Formula	Symmetry	System	Functional	Remark	Result
Rb2Pt3S4	Fmmm	neutral H interstitial, 36-atom cell	RS-DDH	-	calculated gap between filled and empty levels 1.388 eV; net spin moment of the cell 1 μB; largest spin moment on one atom 0.412 μB
CdPb₃SeTe₃	Pmmm	neutral missing Pb atom (site 2 of 2), supercell size: 32 atoms	DFT-HSE06	doubtful: the moment doesn't fit the electron count, so bands are partly filled on this k-mesh	calculated gap between filled and empty levels 0.000 eV; net spin moment of the cell 1.5 μB; largest spin moment on one atom 0.179 μB
ordered Si₀.₅Ge₀.₂Sn₀.₃	Imm2	neutral missing Ge atom (next to 4 Si), supercell size: 30 atoms	DFT-HSE06	-	calculated gap between filled and empty levels 0.000 eV
C-type gadolinium oxide	-	substitutional Ru on the Gd site (site 1 of 2), 1-in-16 replacement	DFT-HSE06	-	calculated gap between filled and empty levels 2.474 eV; net spin moment of the cell 106 μB; largest spin moment on one atom 6.926 μB
HgCdMgTe₃	P-4m2	neutral Hg self-interstitial, supercell size: 24 atoms	DFT-HSE06	-	calculated gap between filled and empty levels 0.000 eV
TiSn₂O₄	P4₂/mbc	substitutional W on the Ti site, 1-in-4 replacement	DFT-r2SCAN	-	calculated gap between filled and empty levels 0.000 eV
Ga₆InAsSb₆	P1	neutral As self-interstitial, supercell size: 42 atoms	SOGGA	-	calculated gap between filled and empty levels 0.000 eV
ordered Sn₀.₁Si₀.₉	I-4	neutral Sn self-interstitial, supercell size: 30 atoms	GFN1-xTB (tight binding)	-	calculated gap between filled and empty levels 0.091 eV
Ga₄InNAs₄	R3m	neutral missing N atom, supercell size: 40 atoms	DFT-HSE06	-	calculated gap between filled and empty levels 0.000 eV
24R-SiC	R3m	Cu substituting for Si (site 5 of 8), 12.5% Cu	WC	-	calculated gap between filled and empty levels 0.000 eV
ordered AgTe₀.₅S₁.₅	Cc	substitutional Mn on the Ag site (site 1 of 2), 1-in-12 replacement	HISS	-	calculated gap between filled and empty levels 0.820 eV; net spin moment of the cell 4 μB; largest spin moment on one atom 4.412 μB
β-gallium selenide	-	substitutional Ru on the Ga site, 1-in-16 replacement	DD-PBE0	-	calculated gap between filled and empty levels 0.000 eV